Q: What does mBEEF give for the (010) surface of LaNi2Zn5 in Immm (3.6 Å film)?
A: The density of states N(E) averaged over approximately EF ± 0.2 eV is 0.342 states/eV per atom.

Q: What does GGA-PBEsol give for Ti6C2N in P42/mnm (remark: without LO-TO splitting)?
A: The highest optical phonon frequency at Γ is 702 1/cm.

Task: estimate the GGA-PBEsol result for NiMgSi (110) in Pnma (slab thickness = 10.1 Å).
Answer: density of states N(E) averaged over approximately EF ± 0.2 eV 0.472 states/eV per atom

Q: What does MACE-MPA-0 (machine-learned potential) give for V2TiC2 in Immm?
A: The E_f is -0.68 eV per atom.